Calculated properties

Calculations on Hf$_{3}$Ir$_{3}$Co$_{3}$Al$_{2}$In (Imm2) with BLYP (remark: doubtful: it includes the strain energy of another functional's geometry) yield an energy of mixing from HfIrCoAl and HfIrCoIn in the F-43m structure of 1.779 meV/atom.